Computed values

Ca$_{4}$Cu$_{4}$As$_{2}$BiSb in Imm2, #44 / SCAN+rVV10 (remark: doubtful: it includes the strain energy of another functional's geometry) / heat of formation -0.76 eV atom⁻¹
Ti$_{2}$CuAl$_{3}$ in Pm, #6 / BEEF-vdW / volume 15.6 Å³/atom